Computed values

r²SCAN gives an interstitial Ar atom (Ar_i) in HfZrO4 (HZO) (Cmmm) (remark: this charge state isn't settled) a nearest-neighbor Ar-O distance (charge state -2) of 2.43 Å.